a single Bi adatom at an A step (with a square microfacet) of Hf(0001) / transition-state theory on r²SCAN+rVV10 with PBEsol's prefactor (remark: this method missed its lab check on barriers; the program warned about an electronic state; the slab's magnetism may be an artefact; the prefactor is assumed, and may be tenfold off) / exchange-mediated step-descent rate per path, 25 °C: 440 s⁻¹ / exchange-mediated step-descent rate per path, 100 °C: 33000 s⁻¹ / exchange-mediated step-descent rate per path, 250 °C: 4.6e+06 s⁻¹ / exchange-mediated step-descent rate per path, 400 °C: 7e+07 s⁻¹
a single Cr adatom at a close-packed step of Pt(100) / transition-state theory on r²SCAN+rVV10 (remark: this method missed its lab check on barriers; the prefactor is assumed, and may be tenfold off) / exchange-mediated step-descent rate per path, 25 °C: 6.2 s⁻¹ / exchange-mediated step-descent rate per path, 100 °C: 1500 s⁻¹ / exchange-mediated step-descent rate per path, 250 °C: 830000 s⁻¹ / exchange-mediated step-descent rate per path, 400 °C: 2.7e+07 s⁻¹
isolated Zn(ads) at step B (triangular microfacet) of Pd(111) / transition-state theory on PBEsol (remark: the same calculation in r2SCAN+rVV10 missed its lab check on barriers; the program warned about an electronic state; the prefactor is assumed, and may be tenfold off) / exchange-mediated step-descent rate per path, 25 °C: 5.2e+06 s⁻¹ / exchange-mediated step-descent rate per path, 100 °C: 7e+07 s⁻¹ / exchange-mediated step-descent rate per path, 250 °C: 1.4e+09 s⁻¹ / exchange-mediated step-descent rate per path, 400 °C: 7.1e+09 s⁻¹
isolated Ag(ads) at step B (triangular microfacet) of Rh(111) / transition-state theory on RPBE with PBEsol's prefactor (remark: the same calculation in r2SCAN+rVV10 missed its lab check on barriers; the prefactor is assumed, and may be tenfold off) / exchange-mediated step-descent rate per path, 25 °C: 0.00041 s⁻¹ / exchange-mediated step-descent rate per path, 100 °C: 0.53 s⁻¹ / exchange-mediated step-descent rate per path, 250 °C: 1900 s⁻¹ / exchange-mediated step-descent rate per path, 400 °C: 170000 s⁻¹
isolated Ag(ads) at step B (triangular microfacet) of Al(111) / transition-state theory on RPBE with r²SCAN+rVV10's prefactor (remark: the same calculation in r2SCAN+rVV10 missed its lab check on barriers; the prefactor is assumed, and may be tenfold off; only a scale, as the barrier is under 3 kT) / exchange-mediated step-descent rate per path, 250 °C: 9.6e+10 s⁻¹ / exchange-mediated step-descent rate per path, 400 °C: 1.8e+11 s⁻¹
single Hf adatom at an A step (with a square microfacet) of Ag(111) / transition-state theory on PBEsol with r²SCAN+rVV10's prefactor (remark: the same calculation in r2SCAN+rVV10 missed its lab check on barriers; the adatom is metastable, as it's lower once it enters or rearranges the surface; the prefactor is assumed, and may be tenfold off; only a scale, as the barrier is under 3 kT) / exchange-mediated step-descent rate per path, 25 °C: 1.3e+12 s⁻¹ / exchange-mediated step-descent rate per path, 100 °C: 1.3e+12 s⁻¹ / exchange-mediated step-descent rate per path, 250 °C: 1.3e+12 s⁻¹ / exchange-mediated step-descent rate per path, 400 °C: 1.3e+12 s⁻¹